Within HSE06, Ba4ZnCd (#65) is found to have a formation energy from the elements of -0.18 eV atom⁻¹.
Hg2MnZnS2Se2 (#8) was studied in HSE06 (remark: not the ground state), where its calculated energy gap equals 0.98 eV.
Cs2PuCl6 (cesium hexachloroplutonate(IV)) (#164) (+2.4% biaxial (11-20) strain at constant perpendicular cell length) was studied in PBEsol, where its maximum atom-resolved spin moment equals 3.959 μB, its strain energy equals 2.967 meV per atom and its mean in-plane stress σ_∥ (positive = tensile) equals 0.569 GPa.
Within rVV10, VSeBr (#11) (pressurized to 2 GPa) (remark: doubtful: it relaxed to a cell whose proportions differ from the given one's by over 8%) is found to have a V/N of 20.9 A^3/atom.